DFT results

LaF₃(0001) facet, reaction La* + 3 F* → La vacancy + LaF3(g) at a top La atom (originally bonded to 9 F), 1.33 nm² supercell / r²SCAN+rVV10 (remark: not checked against measurements) / desorption energy of the etch product 6.30 eV
amorphous Al₂O₃ (7.2 F nm⁻²), reaction Al(OCH3)2* + F* → Al vacancy + AlF(OCH3)2(g) at a top Al atom (originally bonded to 2 O and 2 F), 1.11 nm² supercell / r²SCAN+rVV10 (remark: not checked against measurements; one patch of a glass that a learned potential made; the surface is metastable, as it has a lower form) / desorption energy of the etch product 3.67 eV
fluorinated wurtzite ZnO(10-10), with 11.9 F per nm², reaction ZnCl* + F* → Zn vacancy + ZnFCl(g) at a top Zn atom (originally bonded to 4 F and 1 O), 1.34 nm² cell / r²SCAN+rVV10 (remark: not checked against measurements; the surface is metastable, as it has a lower form) / desorption energy of the etch product 2.68 eV
amorphous HfF4, reaction Hf(acac)* + 3 F* → Hf vacancy + HfF3(acac)(g) at a top Hf atom (originally bonded to 6 F), 1.39 nm² cell / HSE06-D3(BJ)//r²SCAN+rVV10 (remark: not checked against measurements; one site of one small amorphous model) / desorption energy of the etch product 3.42 eV
NiCl₂(101̄4) facet, reaction Ni(en)* + 2 Cl* → Ni vacancy + NiCl2(en)(g) (en = ethylenediamine) at a top Ni atom (originally bonded to 5 Cl), 1.44 nm² supercell / rev-vdW-DF2//r²SCAN+rVV10 (remark: not checked against measurements) / desorption energy of the etch product 2.85 eV
ZnF₂(110) facet, reaction Zn(acac)2* → Zn vacancy + Zn(acac)2(g) at a top Zn atom (originally bonded to 5 F), 1.65 nm² supercell / rev-vdW-DF2//r²SCAN+rVV10 (remark: not checked against measurements; a state may be metastable; crowded by its periodic images) / desorption energy of the etch product 2.08 eV
BaF₂(111) facet, reaction Ba(acac)2* → Ba vacancy + Ba(acac)2(g) at a top Ba atom (originally bonded to 7 F), 1.48 nm² supercell / rev-vdW-DF2//r²SCAN+rVV10 (remark: not checked against measurements) / desorption energy of the etch product 4.53 eV
bare amorphous HfO2, reaction Hf(acac)4* + 4 H* (on O) → Hf vacancy holding 4 H + Hf(acac)4(g) at a top Hf atom (originally bonded to 5 O), 1.19 nm² cell / r²SCAN+rVV10 (remark: not checked against measurements; a state may be metastable; crowded by its periodic images; one patch of a glass that a learned potential made) / desorption energy of the etch product 2.88 eV